DFT results

Al (aluminum) (Fm-3m), (111) cleavage through a layer of substitutional Bi on Al sites, 3.63 Bi atoms/nm² (1 per 4 primitive surface cells), charge-neutral supercell, cleaved between atomic layers 2.30 Å apart / r²SCAN+rVV10 on r²SCAN geometries (remark: the same calculation in r2SCAN missed its lab check; the guests' form in the crystal is probably only metastable) / change in relaxed work of separation per Bi atom (bulk-to-surface segregation energy, negative if embrittling) -2.32 eV / relative change in relaxed W_sep vs. the pure crystal -61.3 %